DFT results

DFT-HSE06 gives Ba2FeInO6 in No. 225 (remark: not the ground state) a net moment of 0.30 μB/atom. DFT (LDA) gives VCu3 in No. 221 (on the lattice of VIr3) a net moment of 0.74 μB/atom.